First-principles data

reduced-density amorphous InGaZnO4 (ρ = 4.75 g cm⁻³), In atom (neighbours O at 2.03, 2.07, 2.12, 2.19 and 2.27 Å; nearest metal Zn at 2.98 Å; 4.43 Å from the defect) at interstitial H (charge 0; as H on metal; nearest metals Zn at 1.6 Å, Ga at 3.5 Å, Ga at 4.1 Å, Ga at 4.2 Å and In at 4.4 Å) / HSE06 on r2SCAN geometries (remark: a learned potential made the glass; this form is never the stable one in HSE06) / integrated s spin density within the atom's PAW sphere -0.002 electrons / p spin population ρp inside the atom's PAW sphere 0.000 electrons / d component of the site-projected spin magnetisation (PAW sphere) 0.002 electrons